First-principles data

| crystal | functional | distance to the nearest Ir atom (at the easiest hop's saddle) [Å] | height above the clean surface's outermost atom (at the easiest hop's saddle) [Å] | Bader charge (at the easiest hop's saddle) [e] | magnitude of its Hirshfeld spin moment (at the easiest hop's saddle) [μB] |
|---|---|---|---|---|---|
| isolated Ta_ad on Ir(111) (biaxial tension, ε = 1.5%) | r²SCAN+rVV10 | 2.32 | 1.74 | 1.23 | 0.00 |